r2SCAN+rVV10 gives Sr(ClO2)2 [Ccce] a mean electron effective mass of 0.73 m_e.
r2SCAN+rVV10 predicts that PdTcI6 [C2/m] has a mean electron effective mass of 1.20 m_e.
r2SCAN+U predicts that Fe3(BO3)2 [Pnnm] has a mean electron effective mass of 1.30 m_e.
DFT-r2SCAN gives K4PtO4 [C2/m] a mean electron effective mass of 34.00 m_e.
r2SCAN+rVV10 gives C6H4BF3N2Se [P-1] a mean electron effective mass of 3.30 m_e.
r2SCAN+U+rVV10 gives FeH2Cl2 [Cccm] a mean electron effective mass of 40.00 m_e.
DFT-r2SCAN gives Sc(SO4)Cl [P4/nmm] a mean electron effective mass of 2.00 m_e.
DFT-r2SCAN gives YCuSc4S8 [R3m] a mean electron effective mass of 0.74 m_e.
DFT-r2SCAN gives RbF3 [P212121] a mean electron effective mass of 28.00 m_e.
DFT-r2SCAN predicts that SrN [C2/m] has a mean electron effective mass of 2.00 m_e.
DFT-r2SCAN gives BaLaZnRuO6 [I-4] a mean electron effective mass of 4.10 m_e.
r2SCAN+rVV10 predicts that Rb2TlAlSb2 [Ibam] has a mean electron effective mass of 0.37 m_e.